Calculated properties

fcc iridium (111) junction with a 11-atomic-plane Ta-terminated rock-salt TaN(111) liner, stack listed bottom to top, 4:3:4 surface unit cells, maximum strain 0.7%, twist between close-packed rows of successive crystals 30° then 30°, leads twinned
functional: PBEsol + Landauer transport
remark: the same calculation in r2SCAN missed its lab check on sharp joins of pure metals; an idealized interface
resistance-area product: 1.65 fΩ m²
mean electron reflection probability: 75.8 %
G/A (Landauer): 0.4606 ×10¹⁵ S/m²

AlSb (aluminum antimonide), P-on-Al substitution, uncharged defects, concentration 1×10^20 cm^-3
functional: r2SCAN + T-matrix and Boltzmann transport
remark: this method missed its lab check
mode-averaged phonon-defect scattering rate at ν = 0.5 THz: 0.48 ns⁻¹
mode-averaged phonon-defect scattering rate at ν = 1 THz: 15 ns⁻¹
mode-averaged phonon-defect scattering rate at ν = 1.5 THz: 190 ns⁻¹
mode-averaged phonon-defect scattering rate at ν = 2 THz: 70 ns⁻¹
mode-averaged phonon-defect scattering rate at ν = 3 THz: 46 ns⁻¹

gas-phase dissociative ionization e⁻ + MoCl5(OMe2) → MoCl5⁺ + Me2O + 2 e⁻
functional: B2GP-PLYP-D3(BJ)//ωB97X-D3(BJ)
remark: not checked against measurements
thermochemical threshold Eth(0 K): 9.60 eV

amorphous Si3N4 with 4.3 NH2 and 4.3 NH per nm², reaction RuO4 → RuO4* (in which the surface's Si-N bond parts) at a full inhibitor layer of methanesulfonic acid (bound by MeSO3H + NH2* → CH3SO3* + NH3; 3.4 per nm²), less one molecule per cell,, 1.16 nm² cell, gas at 10 Pa
functional: transition-state theory on rev-vdW-DF2//r2SCAN+rVV10
remark: not checked against measurements; a structure isn't fully relaxed; from a constrained structure, not a true saddle; its edge-sharing tetrahedra may be unusually reactive; one patch of a glass that a learned potential made; the slab has a lower form; with estimated vibrations
log10 of the surface reaction rate constant relative to the adsorbed state, k in s⁻¹, T = 250 °C: -21.7

bare amorphous Al2O3 substrate, O atom (bonded to O and Al of the surface) of adsorbed atomic O, areal coverage of 0.90 per square nanometer
functional: PBEsol ΔSCF on r2SCAN+rVV10 geometries
remark: one small patch, and a learned potential made the glass; less sure, as electrons probably drifted into a level that the hole pulls down
O 1s binding energy (referenced to the vacuum level of the adsorbate-free surface, calibrated to one measured line): 537.31 eV
ΔBE(O 1s) vs. the substrate peak: 0.42 eV

dual cation-doped m-Hf0.5Zr0.5O2 (P21/c) with Gd on 6.25% and Ga on 6.25% of cation sites and charge-compensating vacancies on 3.12% of O sites, cell and ions relaxed to zero stress, single Hf14Zr14Gd2Ga2O62 SQS cell
functional: r2SCAN+rVV10
Ga effective coordination number: 4.7
mean bond distance of Ga to its bonded neighbours: 1.965 Å
O effective coordination number: 3.3
mean bond distance of O to its bonded neighbours: 2.124 Å

InCl3 adsorbate on bixbyite In2O3(111) bearing 10.1 F per nm² from fluorination, not dissociated, surface concentration 0.56E14 cm-2
functional: r2SCAN+rVV10
remark: one of several forms of this termination; a bond of the surface opens
Bader charge on the adsorbate (net, positive for electron loss): 0.18 e
vacuum level shift ΔE_vac due to adsorption: 0.13 eV

amorphous phase of In-Ga-Zn-O with 2:1:1 cation stoichiometry, O atom (bonded to 2 In and 1 Ga; 2.84 Å from the defect) at an O vacancy holding one H (charge -1; as H on metal; the missing O was bonded to 2 In and 1 Ga; nearest metals Ga at 1.5 Å, In at 1.7 Å, In at 2.3 Å, Ga at 3.8 Å and In at 3.9 Å)
functional: HSE06 on r2SCAN geometries
remark: such values missed their lab check; a learned potential made the glass; metals trap two of the electrons, and in HSE06 such forms are almost never as stable as charge +1
C_Q(¹⁷O): 5.84 MHz